Simulation summary

- KBaCuBr$_4$ (space group P2$_1$/m, No. 11): r²SCAN+rVV10 number of electrons in occupied 3p states per K atom 6.0, VBM-referenced center of mass of the occupied K 3p partial DOS -13.77 eV, number of electrons in occupied 5p states per Ba atom 6.0, VBM-referenced center of mass of the occupied Ba 5p partial DOS -12.97 eV, number of electrons in occupied 3d states per Cu atom 9.9, VBM-referenced center of mass of the occupied Cu 3d partial DOS -0.75 eV
- Gd$_2$O$_2$(CO$_3$) (space group Ama2, No. 40): DFT (r2SCAN) number of electrons in occupied 5d states per Gd atom 1.2, VBM-referenced center of mass of the occupied Gd 5d partial DOS -2.36 eV, number of electrons in occupied 4f states per Gd atom 7.1, VBM-referenced center of mass of the occupied Gd 4f partial DOS -2.19 eV, number of electrons in occupied 2p states per C atom 1.4, VBM-referenced center of mass of the occupied C 2p partial DOS -6.31 eV